Computed values

When tetragonal AlSi2Se6 (I-42d) is calculated with r²SCAN+rVV10, the computed Eg is 0.00 eV.
When tetragonal Ag2ZnSiTe4 (I-4) (temperature: 900, bands: hse06, carriers: holes, doping: 19) is calculated with r²SCAN's bands fitted to HSE06's (with spin-orbit coupling), the band gap used in the calculation (HSE06 with spin-orbit coupling) is 1.38 eV.
We ran HSE06 hybrid DFT on monoclinic NOF3 (Cc) and found that its computed Eg is 7.54 eV.
We ran r2SCAN meta-GGA on BeGaBO4 (R-3) and found that its lattice thermal conductivity along the most conductive direction at 300 K (BTE, r2SCAN) is 16.84 W/mK and its phonon thermal conductivity divided by linear expansion coefficient at 300 K from r2SCAN is 4.50 MW/m.
We ran r2SCAN meta-GGA on the (010) facet of orthorhombic MoRe2B6 (Cmcm) and found that its workfunction is 4.57 eV.
We ran r²SCAN+U on rhombohedral Mg3CoO4 (R-3m) and found that its density is 4.33 g/cm³ and its energy above the convex hull of competing phases is 6 meV per atom.
We ran r2SCAN meta-GGA on the (11-20) facet of rhombohedral CsAuZn (R-3m) and found that its workfunction is 2.28 eV.
We ran r²SCAN, quasi-harmonic to first order on cubic LuZrCo4 (F-43m) and found that its mean linear thermal expansion coefficient at 300 K from r2SCAN is 9.8 10⁻⁶/K, its r²SCAN mean coefficient of linear thermal expansion (CLTE) between 300 and 1000 K is 10.7 10⁻⁶/K, its r2SCAN-calculated mean Grüneisen constant at 300 K is 1.78 and its isochoric temperature derivative of pressure at 300 K from r2SCAN is 5.25 MPa/K.
We ran r2SCAN meta-GGA on cubic Ba2Ru3O9 (I23) and found that its density is 5.76 g/cm³, its energy above the convex hull of competing phases is -6 meV per atom, its cohesive energy is 5.27 eV atom⁻¹ and its electronic DOS g(EF) is 0.12 per eV per atom.
When trigonal MgZnO2 (P3m1) is calculated with r2SCAN meta-GGA, the formation enthalpy is -2.25 eV atom⁻¹.
When half-Heusler LiInGe is calculated with r²SCAN, with independent particles, the Im(ñ) of the film at 365 nm is 3.48 and the optical constant n of the film at a wavelength of 365 nm is 4.02.
When wurtzite AlP (temperature: 300) is calculated with r²SCAN+rVV10, the lattice thermal conductivity κL in the c direction at 300 K from the phonon BTE with the r2SCAN functional is 90.03 W/mK. Measurements on AlP (zincblende, F-43m) find a thermal conductivity of 0.9 W/(cm K), or 90 W/(m K).
When triclinic Mg2AlF7 (P-1) is calculated with r2SCAN meta-GGA, the r2SCAN-calculated ε_inf is 1.97.
When the (121) surface of epsilon-Cu3Sn (Pmmn) is calculated with r2SCAN meta-GGA, the workfunction is 4.61 eV.
When hexagonal YbHg2 (P6/mmm) is calculated with GGA-PBEsol, the bulk modulus B is 57 GPa.
We ran r²SCAN+rVV10 on Ca3SnTe4 (Cmcm) and found that its V/N is 32.1 Å³ per atom.